Formula, Symmetry, Case, Functional, CQ(⁶⁹Ga) [MHz], Voronoi spin population of the atom [electrons]
GaN, -, "nickel at the gallium position, charge 0, spin 3/2, about C3v symmetry, nucleus: Ga with 4 N at 1.94 to 1.96 Å, 3.17 Å from the atom with the most spin, mean of 3 alike, the higher in isotropic coupling's size of 2 such", DD-PBE0 on HSE06 geometries, 3.27, 0.005
beta-Ga₂O₃, -, "nickel at the gallium position, charge 0, spin 1/2, on the Ga site with 6 O at a mean 2.00 Å, about C1 symmetry, nucleus: Ga with 4 O at 1.81 to 1.87 Å, 3.37 Å from the atom with the most spin", r2SCAN on HSE06 geometries, -17.2, 0.004
bixbyite In₂O₃, -, "gallium at the indium position, charge +1, spin 1/2, on the In site with 6 O at a mean 2.18 Å, about C1 symmetry, nucleus: Ga with 6 O at 1.97 to 2.13 Å, part of the defect, 2.13 Å from the atom with the most spin", PBEsol on HSE06 geometries, 12.8, -0.005
GaInO₄Zn, #10, "lithium at the zinc position, Ga and Zn ordered in rows, charge +1, spin 1, about C1 symmetry, nucleus: Ga with 4 O at 1.84 to 1.87 Å, 2.66 Å from the atom with the most spin", r2SCAN on HSE06 geometries, 8.15, -0.005